crystal  method  activation barrier relative to the adsorbed reactant [eV]
elementary step SiOH* → OH* + Si* on the Si-terminated (110) surface of Mo5Si3  RPBE//rev-vdW-DF2  1.15